Ag incorporated on the C sublattice in 4H-CSi (4H, hexagonal carbon site, +3 charge state, defect density 1e20 cm⁻³, electron-phonon scattering neglected, isotropic average) was studied in HSE06 (partly with r2SCAN force constants) + T-matrix and Boltzmann transport (remark: the same calculation in r2SCAN missed its lab check on dopants that give free carriers; the defect's scattering is probably a little low; from a small supercell, whose images affect the defect strongly), where its phonon thermal conductivity at room temperature with defect-induced force-constant changes but no mass difference equals 171 W/(m·K).